First-principles data

| compound | symmetry | system | method | result |
|---|---|---|---|---|
| Ge(TeO3)2 | P21/c | - | r2SCAN | crystallographic density Dx 5.10 g/cm^3; E_hull (compound itself excluded from the hull) -13 meV/atom; cohesive energy 4.14 eV per atom |
| Cu2CdSnTe2Se2 | C2 | temperature: 300 | Boltzmann equation in r2SCAN | mean fractional phonon linewidth at T = 300 K from r²SCAN Boltzmann transport calculations 2.75 %; off-diagonal fraction κOD/κL at 300 K (BTE, r2SCAN) 2.14 % |
| BiIn3Te2 | I4/mmm | - | Boltzmann equation in r2SCAN+rVV10 | off-diagonal fraction κOD/κL at 300 K (BTE, r2SCAN) 6.36 %; mean fractional phonon linewidth at T = 300 K from r²SCAN Boltzmann transport calculations 3.70 % |
| LiTaSe3 | C2 | - | r2SCAN+rVV10 | enthalpy of formation -1.0 eV per atom |
| TaGa2 | Pnma | - | r2SCAN | shear modulus of elasticity 85 GPa; Young's modulus (Y) 214 GPa |
| (110)-oriented AuIn3O6 surface | P-1 | - | r2SCAN | ionization potential (IP) 6.5 eV |
| MgBe2 | P6/mmm | - | r2SCAN, from the Fermi surface | average plasma frequency ωp 7.18 eV |
| AlTe | P63/mmc | - | r2SCAN+rVV10 | atomic volume 31 Å³ per atom |